Simulation summary

* L12 CrPt3, -1.5% (001) biaxial strain: r2SCAN lowest q = 0 optical phonon frequency ν_opt (minus sign if imaginary) 116.4 cm⁻¹
* half-Heusler MgCuSb (F-43m): HISS lowest q = 0 optical phonon frequency ν_opt (minus sign if imaginary) 164.9 cm⁻¹
* HfS3 (P2_1/m), +3% strain applied along the [100] axis: optB88-vdW lowest q = 0 optical phonon frequency ν_opt (minus sign if imaginary) 57.94 cm⁻¹
* Ga2InAsSb2 (Imm2), uniaxial ε_[001] = +4.5%, ε⊥ = 0: r2SCAN lowest q = 0 optical phonon frequency ν_opt (minus sign if imaginary) 49.24 cm⁻¹
* La5Ag (P4/mmm), +3% biaxial strain parallel to (110), zero out-of-plane strain: PBEsol lowest q = 0 optical phonon frequency ν_opt (minus sign if imaginary) 38.60 cm⁻¹
* FrAuSe (Cmcm), at the lattice parameters of FrAuS: r2SCAN lowest q = 0 optical phonon frequency ν_opt (minus sign if imaginary) 13.09 cm⁻¹, relative permittivity εr (electronic contribution, averaged over directions) 4.567, zero-frequency electronic refractive index (directional average) 2.137
* CdI2-type SiS2: r2SCAN+D3(BJ) lowest q = 0 optical phonon frequency ν_opt (minus sign if imaginary) 241.3 cm⁻¹, mean κ_lat (T = 300 K) 25.66 W m⁻¹ K⁻¹, κL perpendicular to c at 300 K 37.14 W m⁻¹ K⁻¹, κph ∥ c at 300 K 2.703 W m⁻¹ K⁻¹, κl,avg (300 K, no isotope scattering) 26.03 W m⁻¹ K⁻¹
* ordered In0.8Al0.2As (Imm2): SevenNet-l3i5 (machine-learned potential) lowest q = 0 optical phonon frequency ν_opt (minus sign if imaginary) 46.81 cm⁻¹
* Fr3CsBr4I4 (Amm2): PET-MAD-S 1.6 (machine-learned potential) lowest q = 0 optical phonon frequency ν_opt (minus sign if imaginary) 19.38 cm⁻¹
* ordered HfSiSe0.5S0.5 (P4mm): r2SCAN lowest q = 0 optical phonon frequency ν_opt (minus sign if imaginary) 96.45 cm⁻¹
* Ti4Ru (I4/m), at the lattice parameters of Zr4Ru: PBEsol lowest q = 0 optical phonon frequency ν_opt (minus sign if imaginary) 21.17 cm⁻¹
* V4MoC4 (I4/m): PET-MAD-S 1.6 (machine-learned potential) lowest q = 0 optical phonon frequency ν_opt (minus sign if imaginary) 87.53 cm⁻¹